Calculated properties

At the r2SCAN+rVV10 and r2SCAN level, TiGeTe4 (Cmc21) shows an average LO phonon energy of 16 meV.
According to HSE06+SOC, electrons in BaS3O9 (P21) (remark: The electrons are so heavy that they may hop rather than move in bands, which the calculation assumes) has a S at carrier concentration 1e+18 cm⁻³ and T = 300 K of -734 μV/K, a S at carrier concentration 1e+19 cm⁻³ and T = 300 K of -535 μV/K, a S at carrier concentration 1e+20 cm⁻³ and T = 300 K of -336 μV/K and a S at carrier concentration 1e+21 cm⁻³ and T = 300 K of -134 μV/K.
According to r2SCAN+SOC, electrons in GaF3 (R-3c) has a S at carrier concentration 1e+18 cm⁻³ and T = 900 K of -550 μV/K, a S at carrier concentration 1e+19 cm⁻³ and T = 900 K of -353 μV/K and a S at carrier concentration 1e+20 cm⁻³ and T = 900 K of -168 μV/K.
According to r2SCAN+U, VMnMg6O8 (P4/mmm) has a root-mean-square displacement of Mg along one axis at 298 K of 0.066 angstrom, a root-mean-square displacement of Mn along one axis at 298 K of 0.064 angstrom, a root-mean-square displacement of V along one axis at 298 K of 0.055 angstrom and a root-mean-square displacement of O along one axis at 298 K of 0.066 angstrom.